DFT results

the gas-phase reaction GeCl4(PH3) → GeCl4 + PH3 by r²SCAN-D4//PBE0-D3(BJ) (remark: not checked against measurements; a ligand is only loosely held) -> ΔH$_{diss}$(298 K) of the bond 2.4 kJ mol⁻¹
gas-phase reaction Ru(CO)4(PH3) → Ru(CO)4 + PH3 by PBE0-D3(BJ) (remark: this method missed its lab check) -> ΔH$_{diss}$(298 K) of the bond 131.3 kJ mol⁻¹, ΔS(298 K, 1 bar) for the reaction 146 J/(mol K)
gas-phase reaction Rh(thd)(CO)2 → Rh(thd)(CO) + CO, thd: 2,2,6,6-tetramethyl-3,5-heptanedionato by PBE0-D3(BJ) (remark: not checked against measurements) -> ΔH$_{diss}$(298 K) of the bond 226.5 kJ mol⁻¹, ΔS(298 K, 1 bar) for the reaction 163 J/(mol K)
gas-phase reaction BMe2(dmae) → BMe2 + dmae, dmae: 2-dimethylaminoethoxo by ωB97M-V//PBE0-D3(BJ) in PySCF (remark: not checked against measurements) -> ΔH$_{diss}$(298 K) of the bond 584.4 kJ mol⁻¹
gas-phase reaction VCl3(NH2) → VCl3 + NH2 by CCSD(T)//PBE0-D3(BJ) (remark: not checked against measurements; the program warned about an electronic state) -> ΔH$_{diss}$(298 K) of the bond 310.5 kJ mol⁻¹
the gas-phase reaction Te(nPr)Cl → TeCl + nPr by r²SCAN-D4//PBE0-D3(BJ) (remark: spin-orbit coupling is treated only roughly) -> ΔH$_{diss}$(298 K) of the bond 196.2 kJ mol⁻¹
gas-phase reaction Li(MeCp) → Li + MeCp by ωB97M-V//PBE0-D3(BJ) (remark: not checked against measurements) -> ΔH$_{diss}$(298 K) of the bond 347.4 kJ mol⁻¹, reaction Gibbs free energy at 298 K and 1 bar 306 kJ mol⁻¹, reaction Gibbs free energy at 500 K and 1 bar 278 kJ mol⁻¹, reaction Gibbs free energy at 700 K and 1 bar 250 kJ mol⁻¹
gas-phase reaction Si(NMe2)3(OH) → Si(NMe2)2(OH) + NMe2 by ωB97M-V//PBE0-D3(BJ) (remark: not checked against measurements) -> ΔH$_{diss}$(298 K) of the bond 424.5 kJ mol⁻¹, reaction Gibbs free energy at 298 K and 1 bar 364 kJ mol⁻¹, reaction Gibbs free energy at 500 K and 1 bar 322 kJ mol⁻¹, reaction Gibbs free energy at 700 K and 1 bar 282 kJ mol⁻¹
gas-phase reaction Si(NH2)2(NMe2)2 → Si(NH2)2(NMe2) + NMe2 by ωB97M(2)//PBE0-D3(BJ) (remark: not checked against measurements) -> ΔH$_{diss}$(298 K) of the bond 421.6 kJ mol⁻¹
gas-phase reaction GeCl4(NHMe2) → GeCl4 + HNMe2 by ωB97M-V//PBE0-D3(BJ) (remark: not checked against measurements) -> ΔH$_{diss}$(298 K) of the bond 31.8 kJ mol⁻¹, reaction Gibbs free energy at 298 K and 1 bar -17 kJ mol⁻¹, reaction Gibbs free energy at 500 K and 1 bar -50 kJ mol⁻¹, reaction Gibbs free energy at 700 K and 1 bar -83 kJ mol⁻¹
gas-phase reaction ReCp(CO)2(NH3) → ReCp(CO)2 + NH3 by ωB97M-V//PBE0-D3(BJ) in PySCF (remark: not checked against measurements) -> ΔH$_{diss}$(298 K) of the bond 153.8 kJ mol⁻¹
gas-phase reaction ZnMe(NHMe) → ZnMe + NHMe by ωB97M(2)//PBE0-D3(BJ) (remark: not checked against measurements) -> ΔH$_{diss}$(298 K) of the bond 325.2 kJ mol⁻¹
gas-phase reaction Hf(OH)(OMe)3 → Hf(OH)(OMe)2 + OMe by ωB97M(2)//PBE0-D3(BJ) (remark: not checked against measurements) -> ΔH$_{diss}$(298 K) of the bond 485.2 kJ mol⁻¹
gas-phase reaction IrCl(cod) → Ir(cod) + Cl, cod: 1,5-cyclooctadiene by CCSD(T)//PBE0-D3(BJ) (remark: not checked against measurements) -> ΔH$_{diss}$(298 K) of the bond 448.9 kJ mol⁻¹
the gas-phase reaction SnH3Me → SnH3 + Me by ωB97M(2)//PBE0-D3(BJ) -> ΔH$_{diss}$(298 K) of the bond 293.4 kJ mol⁻¹
gas-phase reaction TiCl(OiPr)3 → TiCl(OiPr)2 + OiPr by r²SCAN-D4//PBE0-D3(BJ) (remark: not checked against measurements) -> ΔH$_{diss}$(298 K) of the bond 410.1 kJ mol⁻¹
gas-phase reaction YBr3 → YBr2 + Br by r²SCAN-D4//PBE0-D3(BJ) (remark: not checked against measurements) -> ΔH$_{diss}$(298 K) of the bond 453.2 kJ mol⁻¹
gas-phase reaction GaH(NMe2)2 → GaH(NMe2) + NMe2 by PBE0-D3(BJ) (remark: not checked against measurements) -> ΔH$_{diss}$(298 K) of the bond 298.4 kJ mol⁻¹, ΔS(298 K, 1 bar) for the reaction 189 J/(mol K)
the gas-phase reaction ZrBr3 → ZrBr2 + Br by PBE0-D3(BJ) (remark: not checked against measurements; a ground state's spin is unsure) -> ΔH$_{diss}$(298 K) of the bond 438.6 kJ mol⁻¹, ΔS(298 K, 1 bar) for the reaction 136 J/(mol K)
the gas-phase reaction InH2Et → InHEt + H by PBE0-D3(BJ) (remark: not checked against measurements) -> ΔH$_{diss}$(298 K) of the bond 284.2 kJ mol⁻¹, ΔS(298 K, 1 bar) for the reaction 113 J/(mol K)
gas-phase reaction Si(CF3)Cl3 → SiCl3 + CF3 by ωB97M(2)//PBE0-D3(BJ) -> ΔH$_{diss}$(298 K) of the bond 358.2 kJ mol⁻¹
gas-phase reaction Mo(EtCp)(CO)2(NO) → Mo(EtCp)(CO)2 + NO by ωB97M-V//PBE0-D3(BJ) (remark: not checked against measurements; unsure, as CCSD(T) disagrees; a ground state's spin is unsure) -> ΔH$_{diss}$(298 K) of the bond 302.6 kJ mol⁻¹, reaction Gibbs free energy at 298 K and 1 bar 251 kJ mol⁻¹, reaction Gibbs free energy at 500 K and 1 bar 214 kJ mol⁻¹, reaction Gibbs free energy at 700 K and 1 bar 177 kJ mol⁻¹
gas-phase reaction BMe2(Me-amd) → BMe2 + Me-amd, Me-amd: N,N'-dimethylacetamidinato by r²SCAN-D4//PBE0-D3(BJ) (remark: not checked against measurements) -> ΔH$_{diss}$(298 K) of the bond 462.7 kJ mol⁻¹
gas-phase reaction Ag(hfac)(PH3) → Ag(hfac) + PH3, hfac: hexafluoroacetylacetonato by ωB97M-V//PBE0-D3(BJ) (remark: not checked against measurements) -> ΔH$_{diss}$(298 K) of the bond 112.6 kJ mol⁻¹, reaction Gibbs free energy at 298 K and 1 bar 75 kJ mol⁻¹, reaction Gibbs free energy at 500 K and 1 bar 48 kJ mol⁻¹, reaction Gibbs free energy at 700 K and 1 bar 20 kJ mol⁻¹